Cd6STe5 in P3m1, Ag substituting for Cd (site 4 of 6), 1 in 18 by vdW-DF-cx (remark: doubtful: it includes the strain energy of another functional's geometry) -> ΔE_sub 1.20 eV
Ru2B3 in P63/mmc, #194, Fe at the Ru position, 1 of 16 replaced by r2SCAN meta-GGA -> ΔE_sub 1.04 eV
Cs2LiPO4 in Cmc21, #36, Na at the Li position, 1 of 4 replaced by r2SCAN meta-GGA -> ΔE_sub 0.85 eV
HgBa2CuO4 in P4/mmm, Au substituting for Cu, 1 in 4 by r2SCAN+rVV10 (remark: doubtful: it includes the strain energy of another functional's geometry) -> ΔE_sub 1.85 eV
BaLa2O4 in Fd-3m, #227, Hf at the La position, 1 of 8 replaced by vdW-DF (remark: doubtful: it includes the strain energy of another functional's geometry) -> ΔE_sub 1.16 eV
Ni9Sn2Sb in P4/mmm, #123, Fe at the Ni position (site 4 of 4), 1 of 36 replaced by DFT (PBEsol) -> ΔE_sub 0.67 eV
L12 VIr3, Sb at the vanadium position, 1 of 8 replaced by r2SCAN meta-GGA -> ΔE_sub 2.39 eV
Sn4AsTe7 in P-3m1, #164, Br at the Te position (site 4 of 4), 1 of 21 replaced by optB88-vdW (remark: doubtful: it includes the strain energy of another functional's geometry) -> ΔE_sub -1.40 eV
Rh4Zn3Sb in I4/mmm, #139, Pb at the Sb position, 1 of 4 replaced by SevenNet-l3i5 (machine-learned potential) -> ΔE_sub 0.95 eV
NaAg2AlF6 in R-3, #148, Sr at the Na position, 1 of 4 replaced by AM05 -> ΔE_sub -1.80 eV
IrNi in R-3m, #166, Au at the Ni position, 1 of 16 replaced by DFT (PBEsol) -> ΔE_sub 0.88 eV
barium manganese arsenide in I4/mmm, #139, Y at the Ba position, 1 of 5 replaced by DFT (PBEsol) -> ΔE_sub 1.21 eV